DFT results

tetragonal MnFe7 [I4/mmm], (100) surface, 9.9 Å film by GGA-PBEsol -> mean nearest-neighbour distance 2.393 Å, extent of the slab's atomic coordinates along the surface normal 7.896 Å, smallest interatomic separation 2.376 Å
hexagonal Pt2Sn3 [P6_3/mmc], substitutional Ru impurity at the Sn site (Ru(Sn)) (10-fold site), 16.7% Ru by HSE -> DOS within ~0.4 eV of EF 0.404 states/eV per atom